Within TASK, SrGeSSe (space group P4/mmm, No. 123) is found to have a mean electron mass of 0.19 m_e.

BiInSb2Se6 (space group R3m, No. 160) was studied in r2SCAN+D4, where its mean electron mass equals 0.16 m_e.